First-principles data

PBEsol run on HfGe2Si3N8 (R-3m, #166) finished: elastic stiffness coefficient c13 = 108.7 GPa, elastic stiffness coefficient c33 = 485.5 GPa, elastic stiffness coefficient c44 = 154.6 GPa, Hill-averaged Poisson ratio = 0.222, longitudinal sound velocity v_l (polycrystalline) = 8.549 km/s, transverse acoustic velocity v_T in polycrystalline form = 5.110 km/s
PBEsol run on BiNaSe2 (R-3m, #166) finished: lowest zone-center optical phonon frequency (negative if imaginary) = 77.82 cm^-1
vdW-DF-cx run on BiRb2KF6 (R3, #146) (remark: doubtful: the cell and its end members may not have kept one structure) finished: energy of mixing ΔE_mix (reference states: Rb3BiF6 and K3BiF6, both in space group R3) = 4.359 meV atom⁻¹
MACE-MPA-0 (machine-learned potential) run on In5P4Sb (Cm, #8) finished: mean atomic volume = 28.2 Å^3/atom
TASK run on Pb3Hg2Se2Te3 (R3m) finished: electronic DOS in a window of about ±0.2 eV centered on the Fermi energy = 0.200 states/eV per atom
LDA run on Pd3Sc2Ca (P4/mmm, #123) finished: electronic DOS in a window of about ±0.2 eV centered on the Fermi energy = 0.590 states/eV per atom
r2SCAN run on Zn2Cd4SeS3Te2 (C2, #5), (001)-plane biaxial strain: -3% finished: lowest zone-center optical phonon frequency (negative if imaginary) = 32.78 cm^-1
HSE06 run on V2MoAu (P4/mmm) finished: elastic stiffness coefficient c13 = 157.5 GPa, elastic stiffness coefficient c33 = 307.5 GPa, elastic stiffness coefficient c44 = 67.52 GPa, Hill-averaged Poisson ratio = 0.377, longitudinal sound velocity v_l (polycrystalline) = 5.114 km/s, transverse acoustic velocity v_T in polycrystalline form = 2.272 km/s
PBEsol run on Cd2HgMgTe4 (Cm, #8) finished: mean atomic volume = 34.1 Å^3/atom
HSE06 run on NiMgO2 (I4_1/amd, #141), (001)-plane biaxial strain: -1% (remark: not the ground state) finished: theoretical VBM–CBM gap = 3.42 eV
DD-RSH-CAM run on PtSn2Se6 (P-31m, #162), (0001)-plane biaxial strain: -0.75% finished: theoretical minimum direct band gap = 1.768 eV
DD-RSH-CAM run on Al2LaYO6 (R-3, #148) finished: theoretical minimum direct band gap = 7.284 eV